Calculated properties

Calculations on a thin (0001)-oriented layer of MgAl2 (~7 Å thick ({111} of the parent cubic lattice), outermost Al replaced by In) with LDA+SOC yield a density of states within about 0.2 eV of the Fermi level of 0.497 states/eV per atom.
Calculations on a (10-10) slab of WZ indium monophosphide (14.6-Å-thick slab) with revPBE yield an electron affinity of 4.2 eV. Experimentally, InP (zincblende, F-43m) has an electron affinity of 4.35 eV (300 K).
Calculations on the neutral Te vacancy (V_Te) (site 2 of 4) in a sheet of Bi2Sb2SeSTe4 (periodic cell with 20 atoms) with RPBE+D3 yield a largest spin moment on one atom of 0.013 μB.
Calculations on a sheet of BiSb3Se3Te3 (space group Pm) (1 layer) with PBE+D3(BJ) yield a mean distance to the nearest neighbour of 2.927 Å, a height between the outermost atoms of 7.356 Å, a lattice constant a of 4.149 Å and a lattice constant b of 7.178 Å.
Calculations on tetragonal lead zirconate titanate 50/50 (space group P4mm) with PBEsol yield a lattice constant a of 3.989 Å and a lattice constant c of 8.429 Å.
With PBEsol, we obtain for the (100) surface of TiTaGe2Si2 (space group C2) (8.5 Å film) a work function of 4.3 eV.
Calculations on neutral N in an interstitial position (N_i) in fcc aluminium (27-atom supercell, referenced to the pure elements) with PBE (remark: doubtful) yield a formation energy of -0.7 eV.
Calculations on the (100) surface of MoNi3 (space group Pmmn) (4.2 Å film) with PW91 yield a surface energy of 2.4 J/m².
With PBEsol, we obtain for P substituting for As in Al2SbAs (space group P-4m2) (1 in 8) (remark: doubtful) a substitution energy of -0.1 eV.
Calculations on alpha-mercury diiodide with LDA yield a mean electron effective mass of 0.19 electron masses. Measurements on HgI2 (phase not stated) find an electron mass of 0.39 m_e (along c, polaron mass, at 5 K or lower, cyclotron resonance).
Calculations on the (110) surface of cubic BAs (space group F-43m) (15.3 Å film) with PBE+D3 (remark: doubtful: it includes the strain energy of another functional's geometry) yield a surface energy of 1.7 J/m².
With PBEsol, we obtain for GeSiO4 (space group Cmmm) a calculated widest gap near the Fermi level of 2.898 eV and a calculated gap between filled and empty levels of 2.898 eV.
Calculations on a (100) slab of rutile vanadium(IV) oxide (11.3-Å-thick slab) with PBE (remark: doubtful: it includes the strain energy of another functional's geometry) yield a surface energy of 0.5 J/m².
With PBE, we obtain for fcc niobium dihydride a density of states within about 0.4 eV of the Fermi level of 0.366 states/eV per atom.
With LDA, we obtain for the (11-20) surface of Pt2CdSn (space group P-6m2) (8.3 Å film) (remark: doubtful) a density of states within about 0.2 eV of the Fermi level of 0.333 states/eV per atom.
With SevenNet-0+D3(BJ) (machine-learned potential), we obtain for a Cl substitutional on O (Cl_O) in 3R-copper indium oxide (1 in every 14 substituted) a substitution energy of 1.6 eV.